First-principles data

We ran r2SCAN+U on Co10Ge3O16 (R-3m, no. 166) and found that its rms vibrational amplitude of cobalt along a single axis at T = 298 K is 0.068 angstrom, its rms vibrational amplitude of germanium along a single axis at T = 298 K is 0.057 angstrom and its rms vibrational amplitude of oxygen along a single axis at T = 298 K is 0.072 angstrom.